Hf5Si3 in P63/mcm, No. 193
functional: r2SCAN+rVV10
near-Fermi-level density of states (DOS, window half-width ≈ 0.4 eV): 0.453 states/eV per atom

Hf3GeO8 in P2/m, No. 10, point defect Ge_Hf⁰ (site 2 of 2), 24-atom cell, from the pure elements
functional: LAK
remark: doubtful: it includes the strain energy of another functional's geometry
formation energy: 6.78 eV

NbIr in P4/mmm, Mn substituting for Nb, 1 in 16
functional: PBEsol+DMFT
largest long-lived d-shell local moment in the paramagnetic state: 0.551 Bohr magnetons
largest instantaneous d-electron local moment: 2.159 Bohr magnetons

MgAu2AgAl2 (10-10) surface in P-3m1, No. 164, 7.8 Å film
functional: BLYP
remark: doubtful: it includes the strain energy of another functional's geometry
surface formation energy: 0.56 J m-2

Ti6PtGe2 in P-62m, No. 189, point defect Pt_Ti⁰ (6-fold site), 27-atom cell, from the pure elements
functional: r2SCAN+SOC
remark: doubtful: it includes the strain energy of another functional's geometry
formation energy: -0.26 eV

AgCuAl3 in I4mm, neutral Cu-on-Ag antisite, 45-atom cell
functional: SG4
remark: doubtful
near-Fermi-level density of states (DOS, window half-width ≈ 0.4 eV): 0.330 states/eV per atom

Mg2Zn5O7 in Immm, No. 71
functional: r2SCAN
E_form: -1.94 eV/atom

ordered HgSe0.5Te0.5 in P-4m2, No. 115, point defect Br_Se, 1 in 8
functional: r2SCAN
energy of substitution: -0.19 eV

CsPbTlCl6 (11-20) surface in P312, No. 149, 14.4 Å film
functional: r2SCAN
calculated energy band gap: 2.27 eV

Cu3AuAg6 in C2, No. 5
functional: EAM (force field)
θD from elastic constants: 244.7 K

Sn3Ge2S2Se8 in P-3m1, Bi substituting for S, 1 in 6
functional: HSE03
near-Fermi-level density of states (DOS, window half-width ≈ 0.4 eV): 0.321 states/eV per atom

NbRhPtZn in I-4m2, neutral Rh-on-Zn antisite, 32-atom cell, from the pure elements
functional: r2SCAN+SOC
remark: doubtful: it includes the strain energy of another functional's geometry
formation energy: -0.22 eV